Calculated properties

According to HSE06 ΔSCF on r2SCAN+rVV10 geometries, a C atom (bonded to 3 H and N; one of 2 alike) of intact adsorbed HNMe2 on bare anatase TiO2(101) (coverage 0.86 per nm²) has a core-level C 1s binding energy (from the vacuum level of the adsorbate-free surface, calibrated to one measured line) of 291.43 eV.
At the PBEsol ΔSCF on r2SCAN+rVV10 geometries level, a C atom (bonded to O and 2 C, and to O of the surface) of intact adsorbed hexafluoroacetylacetone (enol) on hydroxylated monoclinic HfO$_{2}$(001) surface (7.6 bridging OH/nm²) (coverage 0.95 per nm²) (remark: its lab check passed, but had no case like this; at best metastable, as a reacted form is lower) shows a core-level C 1s binding energy (from the vacuum level of the adsorbate-free surface, calibrated to one measured line) of 294.00 eV.
According to r2SCAN ΔSCF on r2SCAN+rVV10 geometries, a C atom (bonded to 2 H, C and Si) of intact adsorbed (3-aminopropyl)triethoxysilane on amorphous SiO$_{2}$ with 4.1 F atoms/nm² (coverage 0.69 per nm²) (remark: its lab check passed, but had no case like this; one small patch, and a learned potential made the glass; the surface is metastable, as it has a lower form) has a core-level C 1s binding energy (from the vacuum level of the adsorbate-free surface, calibrated to one measured line) of 289.86 eV.